crystal; symmetry; functional; ⟨dNN⟩ (As site, 2-fold coordination) [Å]
VSrAs₂; #14; DFT-r2SCAN; 2.370